Computed values

Within r2SCAN, the (11-20) facet of Sc3O (space group P6322) (t_film = 13.9 Å) is found to have a surface energy of 1.55 J/m².